Computed values

- InSb$_{2}$ [P6/mmm]: LDA formation energy 0.10 eV/atom
- Nb2W2C3 [C2/m]: r2SCAN formation energy -0.37 eV/atom
- tetragonal Zn4TeSSe2 [I-4], (1+1) SL: MS0 (remark: doubtful: it includes the strain energy of another functional's geometry) formation energy -0.64 eV/atom
- Cu$_{4}$InSb [F$\bar{4}$3m]: r2SCAN formation energy 0.09 eV/atom
- Ta$_{2}$VFe [P4/mmm]: PET-OMat-S (machine-learned potential) formation energy -0.12 eV/atom
- MnCoFe$_{6}$Pd$_{2}$Ni$_{2}$ [Pm], 2/2 SL: HSE06 (remark: doubtful: it includes the strain energy of another functional's geometry) formation energy -0.03 eV/atom
- AlB2-type WB$_{2}$ [P6/mmm]: PET-MAD-S 1.6 (machine-learned potential) formation energy -0.07 eV/atom
- TlRbLi$_{2}$TeSe [Pmm2], 3/3 SL: PBEsol formation energy -0.92 eV/atom
- Sc$_{2}$Pt$_{2}$Pd$_{2}$ZnCd [P$\bar{4}$m2], 2/2 SL: r2SCAN formation energy -0.90 eV/atom
- Ag2AlGaO4 [R-3m], 2 + 2 superlattice: MACE-MPA-0 (machine-learned potential) formation energy -1.73 eV/atom
- Ta$_{2}$Mo$_{2}$CoIrRh$_{2}$ [Pmmm], 2/2 SL: PET-OMat-S (machine-learned potential) formation energy -0.29 eV/atom
- SrCaMg$_{2}$Cu$_{4}$ [P4/mmm], 1/1 SL: PBEsol formation energy 0.02 eV/atom